DFT results

CdAs(010) (Pbca), 11.7 Å film by PBEsol+D3(BJ) => calculated band gap 0.43 eV